Computed values

1. OF2 [I41/amd], at p = 2 GPa: rVV10 (remark: doubtful: two programs disagree under rVV10) volume 13.4 Å³/atom
2. Hf2Si (hafnium silicide) [I4/mcm], biaxial ε∥ = +2.4%, (001) plane: PET-OMAD-S (machine-learned potential) volume 18.8 Å³/atom
3. Sc2SiGeO7 [Cm], -2.25% biaxial strain in the (001) plane: rigid-ion Morse (force field) volume 11.8 Å³/atom
4. CuMnSb (copper manganese antimonide) [P4/nmm]: GGA-PBEsol volume 16.5 Å³/atom
5. Bi2SnSe5 (bismuth tin selenide) [P1]: optB88-vdW volume 34.3 Å³/atom
6. Ga2Al3N5 [I4/mmm], at 8 GPa: WC volume 8.6 Å³/atom
7. BaPtSb (barium platinum antimonide) [P-6m2]: PET-MAD-S 1.6 (machine-learned potential) volume 29.8 Å³/atom
8. W2AlC (tungsten aluminum carbide) [P63/mmc], biaxial ε∥ = -1.5%, (10-10) plane: r²SCAN volume 12.9 Å³/atom